HfSn2Se6 (C2/m) / LDA (remark: doubtful: it includes the strain energy of another functional's geometry) / ΔHf -0.65 eV per atom
Sn2SeSTe2, nanosheet / r²SCAN+D3(BJ) (remark: doubtful: it includes the strain energy of another functional's geometry) / ΔHf -0.22 eV per atom
Ga3Te2S (C2/m) / PBE+D3(BJ) / ΔHf -0.42 eV per atom
BeZnO2 (P3m1) / rSCAN (remark: doubtful: it includes the strain energy of another functional's geometry) / ΔHf -2.19 eV per atom